Computed values

According to r2SCAN, C-on-O substitutional defect near the amorphous SiO2/amorphous InGaZnO4 heterointerface (1.7 Å deep in a-InGaZnO4, measured from interface 1) (remark: one site in one model; a metastable level in HSE06; the glass itself may hold the carrier; includes a wider rearrangement of the stack; the same calculation in HSE06 missed its lab check) has a defect level (+3/+2) above EV of a-InGaZnO4 of 1.00 eV.